Calculations on the magnesium zinc antimonide Mg<sub>2</sub>ZnSb<sub>2</sub> in P3m1, trigonal with PET-MAD-S 1.6 (machine-learned potential) yield a formation energy of -0.3 eV/atom.